Calculated properties

As3Ca4La2O2 [I4/mmm] was studied in SevenNet-0 (machine-learned potential) (remark: without LO-TO splitting), where its ω_max(Γ) equals 348 cm-1.

Mo2Nb [I4/mmm] was studied in PET-OMat-S (machine-learned potential) (remark: without LO-TO splitting), where its ω_max(Γ) equals 254 cm-1.